| Formula | Case | Method | Remark | Result |
|---|---|---|---|---|
| monoclinic Hf0.5Zr0.5O2 of space group P21/c doped with Nb at a 12.5% cation-site fraction and N at a 6.25% anion-site fraction | 0 GPa, Hf14Zr14Nb4O60N4 quasirandom supercell, single configuration | r2SCAN+rVV10 | - | effective coordination number of niobium 6.5; average bond distance of Nb to its bonded neighbors 2.070 Å; effective coordination number of hafnium 6.7; average bond distance of Hf to its bonded neighbors 2.128 Å; effective coordination number of zirconium 6.7; average bond distance of Zr to its bonded neighbors 2.140 Å |
| tetragonal (P42/nmc) Hf0.5Zr0.5O2 with Nb on 12.5% of the cation sites and compensating vacancies on 3.12% of the cation sites | stress-free, one quasi-random Zr14Hf13Nb4O64 cell | r2SCAN+rVV10 | the tetragonal cell is distorted, and is tetragonal only on average | effective coordination number of niobium 5.3; average bond distance of Nb to its bonded neighbors 1.968 Å; effective coordination number of hafnium 6.8; average bond distance of Hf to its bonded neighbors 2.144 Å; effective coordination number of zirconium 6.4; average bond distance of Zr to its bonded neighbors 2.136 Å |
| m-phase Hf0.5Zr0.5O2 (P21/c) containing calcium at 6.25% and niobium at 12.5% of all cations | 0 GPa, Hf13Zr13Nb4Ca2O64 quasirandom supercell, single configuration | r2SCAN+rVV10 | - | effective coordination number of niobium 6.2; average bond distance of Nb to its bonded neighbors 2.029 Å; effective coordination number of hafnium 6.7; average bond distance of Hf to its bonded neighbors 2.126 Å; effective coordination number of zirconium 6.7; average bond distance of Zr to its bonded neighbors 2.138 Å |
| Sc/Nb co-doped orthorhombic Pbcn Hf0.5Zr0.5O2 with 12.5% Sc and 12.5% Nb on the cation sites | 0 GPa, Hf12Zr12Sc4Nb4O64 quasirandom supercell, single configuration | r2SCAN+rVV10 | - | effective coordination number of niobium 5.5; average bond distance of Nb to its bonded neighbors 1.978 Å; effective coordination number of oxygen 2.8; average bond distance of O to its bonded neighbors 2.070 Å |